Q: What does r²SCAN+rVV10 on r²SCAN geometries give for cleavage through a sheet of P on N sites in the (100) plane of TiN (Fm-3m) (2.79 P per nm² or 1 per 4 primitive cells of the plane, neutral cell, cut between atomic planes 2.12 Å apart, with Ti and N outermost on both sides) (remark: not checked against measurements)?
A: The relaxed ΔW_sep per P atom (bulk-to-surface E_seg, negative if embrittling) is -3.68 eV, the relative shift of the relaxed separation work from the pure-crystal value is -46.1 % and the relaxed work of separation W_sep (both surfaces combined) is 1.929 J m⁻².

Task: estimate the r²SCAN on rescaled PBEsol geometries result for brittle cleavage along a (100) sheet of P solutes occupying Fe lattice sites in iron (Im-3m, #229) (phosphorus sheet concentration 3.22/nm², equivalent to 1 in every 4 primitive planar cells, neutral supercell, split at an interlayer distance of 1.39 Å) (remark: the same calculation in PBEsol missed its lab check).
Answer: relaxed ΔW_sep per P atom (bulk-to-surface E_seg, negative if embrittling) -0.87 eV and relative shift of the relaxed separation work from the pure-crystal value -8.9 %